Simulation summary

Formula  Symmetry  Theory  Result
GeRuS  Pmn21  r2SCAN+SOC  hole-band spin splitting 63 meV; SOC-induced conduction-band spin splitting 51 meV
lithium zirconium nitride (Li2ZrN2)  #164  r2SCAN+SOC  hole-band spin splitting 0.00 meV; k-linear spin-splitting coefficient of the valence band 0.00 eV Å; SOC-induced conduction-band spin splitting 0.00 meV; conduction-band spin-splitting constant α 0.00 eV Å
CsLiO3Sn  #11  r2SCAN+SOC  hole-band spin splitting 0.00 meV; k-linear spin-splitting coefficient of the valence band 0.00 eV Å; SOC-induced conduction-band spin splitting 0.00 meV; conduction-band spin-splitting constant α 0.00 eV Å
CaIn2Se4  #63  r2SCAN+SOC  hole-band spin splitting 0.00 meV; k-linear spin-splitting coefficient of the valence band 0.00 eV Å; SOC-induced conduction-band spin splitting 0.00 meV; conduction-band spin-splitting constant α 0.00 eV Å
GaLiSe4Sn  #82  r2SCAN+SOC  hole-band spin splitting 31 meV; SOC-induced conduction-band spin splitting 0.00 meV
Ca4Cu3Zn2As5  P63/mmc  r2SCAN+SOC  hole-band spin splitting 0.00 meV; k-linear spin-splitting coefficient of the valence band 0.00 eV Å; SOC-induced conduction-band spin splitting 0.00 meV; conduction-band spin-splitting constant α 0.00 eV Å
Br4Na2Sr  #74  r2SCAN+SOC  hole-band spin splitting 0.00 meV; k-linear spin-splitting coefficient of the valence band 0.00 eV Å; SOC-induced conduction-band spin splitting 0.00 meV; conduction-band spin-splitting constant α 0.00 eV Å
BaCuS2TeY  #63  r2SCAN+SOC  hole-band spin splitting 0.00 meV; k-linear spin-splitting coefficient of the valence band 0.00 eV Å; SOC-induced conduction-band spin splitting 0.00 meV; conduction-band spin-splitting constant α 0.00 eV Å
Bi2ClLuO4  #123  r2SCAN+SOC  hole-band spin splitting 0.00 meV; k-linear spin-splitting coefficient of the valence band 0.00 eV Å; SOC-induced conduction-band spin splitting 0.00 meV; conduction-band spin-splitting constant α 0.00 eV Å
AcHS  #194  r2SCAN+SOC  hole-band spin splitting 0.00 meV; k-linear spin-splitting coefficient of the valence band 0.00 eV Å; SOC-induced conduction-band spin splitting 0.00 meV; conduction-band spin-splitting constant α 0.00 eV Å
HfP2O7  Pnnm  r2SCAN+SOC  hole-band spin splitting 0.00 meV; k-linear spin-splitting coefficient of the valence band 0.00 eV Å; SOC-induced conduction-band spin splitting 0.00 meV; conduction-band spin-splitting constant α 0.00 eV Å
C14H20N2S2  #2  r2SCAN+SOC  hole-band spin splitting 0.00 meV; k-linear spin-splitting coefficient of the valence band 0.00 eV Å; SOC-induced conduction-band spin splitting 0.00 meV; conduction-band spin-splitting constant α 0.00 eV Å